{"formula": "Sr2PdZn", "sg": "R3m", "case": "Pd_Zn[0], 28-atom supercell, referenced to the pure elements", "xc": "DFT-HSE06", "remark": "doubtful: it includes the strain energy of another functional's geometry", "E_f [eV]": -0.59}
{"formula": "USb2O6", "sg": "C2/m", "case": "two-dimensional structure, layer number N = 1", "xc": "r²SCAN+D3(BJ)", "VBM depth below vacuum [eV]": 6.62}